Simulation summary

r²SCAN+U run on FeLiO4V (space group Pnma) finished: bulk modulus = 85 GPa
DFT (r2SCAN) run on BaCuGa (space group P63/mmc) finished: bulk modulus = 42 GPa
r²SCAN+rVV10 run on Ge2S5Sc2 (space group P-3m1) finished: bulk modulus = 46 GPa
r²SCAN+rVV10 run on K5As4 (space group C2/m) finished: bulk modulus = 21 GPa